DFT results

diamond cubic elemental silicon, Al_Si–Te_Si complex, charge 0, spin 1/2, about C3v symmetry, nucleus: Si with 4 Si at 2.35 to 2.36 Å, 3.64 Å from the atom with the most spin, mean of 6 alike by DD-PBE0 on HSE06 geometries (remark: the cell is far too small for this state; the isotropic part lacks core polarization) -> isotropic HFCC of ²⁹Si -10.3 MHz, axial spin-dipolar term b of the ²⁹Si A-tensor (A∥ = a_iso + 2b) -0.46 MHz
a-InZnO (In:Zn = 1:5), O atom (neighbours Zn at 1.94 Å (which has 4 O), Zn at 1.96 Å (4 O), Zn at 1.96 Å (4 O), Zn at 2.03 Å (5 O)), defect-free quenched configuration #5 by LAK ΔSCF on r2SCAN geometries (remark: not checked against measurements; a learned potential made the glass) -> O 1s BE shift vs. mean O BE of the defect-free film 0.19 eV